First-principles data

SnTiSrBaO6 [F-43m]
functional: DFT-PBEsol
theoretical density: 6.248 g/cm^3
mean nearest-neighbour (NN) spacing: 2.147 Å
lattice parameter a: 8.032 Å
Ba–neighbour distance averaged over the 12 closest atoms: 2.840 Å
Sr–neighbour distance averaged over the 12 closest atoms: 2.840 Å

Ti2SiO6 [C2]
functional: DFT-PBEsol
theoretical density: 2.302 g/cm^3
mean nearest-neighbour (NN) spacing: 1.707 Å
lattice parameter a: 9.351 Å
length of lattice vector b: 5.611 Å
lattice parameter c: 6.043 Å
interaxial angle β in the conventional cell: 90.38 deg

Al5In3P4As2Sb2 [Cm]
functional: DFT-PBEsol
theoretical density: 4.152 g/cm^3
mean nearest-neighbour (NN) spacing: 2.457 Å
lattice parameter a: 14.30 Å
length of lattice vector b: 8.266 Å
lattice parameter c: 8.249 Å
interaxial angle β in the conventional cell: 125.2 deg

LiZn5 [P-62m]
functional: DFT-PBE
theoretical density: 6.327 g/cm^3
mean nearest-neighbour (NN) spacing: 2.701 Å
lattice parameter a: 4.829 Å
lattice parameter c: 4.338 Å
Li–neighbour distance averaged over the 12 closest atoms: 2.744 Å
Zn–neighbour distance averaged over the 12 closest atoms: 2.745 Å

W3Ag [Fm-3m]
functional: DFT-PBEsol
theoretical density: 17.17 g/cm^3
mean nearest-neighbour (NN) spacing: 2.746 Å
lattice parameter a: 6.341 Å
W–neighbour distance averaged over the 8 closest atoms: 2.746 Å
Ag–neighbour distance averaged over the 8 closest atoms: 2.746 Å

Sn2Pb4S4TeSe [C2]
functional: DFT-PBEsol
theoretical density: 7.272 g/cm^3
mean nearest-neighbour (NN) spacing: 2.911 Å
lattice parameter a: 7.323 Å
length of lattice vector b: 12.69 Å
lattice parameter c: 7.327 Å
interaxial angle β in the conventional cell: 110.0 deg

Sn3S4Te2 [P3m1]
functional: PBE+D3(BJ)
theoretical density: 5.480 g/cm^3
mean nearest-neighbour (NN) spacing: 2.685 Å
lattice parameter a: 3.775 Å
lattice parameter c: 18.16 Å
Te–neighbour distance averaged over the 3 closest atoms: 2.913 Å

Si6GeC5 [Pm]
functional: DFT-PBE
theoretical density: 3.352 g/cm^3
mean nearest-neighbour (NN) spacing: 1.877 Å
lattice parameter a: 5.752 Å
length of lattice vector b: 3.181 Å
lattice parameter c: 8.157 Å
interaxial angle β in the conventional cell: 90.27 deg

Pt3SnS3Se3Te2 [Pm]
functional: DFT-PBEsol
theoretical density: 7.892 g/cm^3
mean nearest-neighbour (NN) spacing: 2.481 Å
lattice parameter a: 5.603 Å
length of lattice vector b: 3.727 Å
lattice parameter c: 13.02 Å
interaxial angle β in the conventional cell: 90.11 deg

In4PAs3 [Pmm2]
functional: DFT-PBEsol
theoretical density: 5.390 g/cm^3
mean nearest-neighbour (NN) spacing: 2.595 Å
lattice parameter a: 4.270 Å
length of lattice vector b: 8.555 Å
lattice parameter c: 6.030 Å
As–neighbour distance averaged over the 4 closest atoms: 2.632 Å

AlZnPt5Pd [I212121]
functional: DFT-PBEsol
theoretical density: 16.83 g/cm^3
mean nearest-neighbour (NN) spacing: 2.722 Å
lattice parameter a: 5.478 Å
length of lattice vector b: 5.478 Å
lattice parameter c: 15.44 Å
Pt–neighbour distance averaged over the 12 closest atoms: 2.736 Å

Ga2TeS2 [P1]
functional: DFT-PBE
theoretical density: 4.072 g/cm^3
mean nearest-neighbour (NN) spacing: 2.371 Å
lattice parameter a: 6.729 Å
length of lattice vector b: 7.150 Å
lattice parameter c: 7.300 Å
S–neighbour distance averaged over the 2 closest atoms: 2.333 Å